Computed values

Hf3TiN4 (space group P-1, No. 2), Mo-on-Hf substitution (site 2 of 2), under +1.5% of biaxial strain in the (010) plane ({110} on the underlying cubic axes), 1 in 12 by r²SCAN → mean density of states in a window of roughly ±0.4 eV centred on EF 0.372 states/eV per atom
AgPAsI (space group Pmm2, No. 25), Si-on-As substitution, 1 in 8 by GGA-PBEsol → mean density of states in a window of roughly ±0.4 eV centred on EF 0.343 states/eV per atom
VMoCo4 (space group C2/m, No. 12) by revPBE → mean density of states in a window of roughly ±0.4 eV centred on EF 1.319 states/eV per atom, spin polarization around the Fermi energy -40.07 %, largest local magnetic moment (spin contribution) 1.064 μB
CrB-type ZrNi by GGA-PBE → mean density of states in a window of roughly ±0.4 eV centred on EF 0.849 states/eV per atom